First-principles data

crystal; system; theory; remark; phonon thermal conductivity at 300 K and a defect density of 1 × 10¹⁷ cm⁻³ [W/m·K]; κ_lat(300 K) at a defect concentration of 1×10¹⁸ cm⁻³ [W/m·K]; κ_ph (T = 300 K, n_def = 1 × 10¹⁹ cm⁻³) [W/m·K]; lattice thermal conductivity at 300 K for a defect concentration of 1 × 10²⁰ cm⁻³ [W/m·K]; κ_ph (T = 300 K, n_def = 1 × 10²¹ cm⁻³) [W/m·K]
zinc blende gallium(III) arsenide; C dopant on a Ga site, -1 charge state, excluding phonon scattering by free carriers; r²SCAN + T-matrix and Boltzmann transport; "this method missed its lab check on dopants that give free carriers; the defect's scattering is probably a little low"; 42.5; 42.0; 37.5; 21.6; 7.52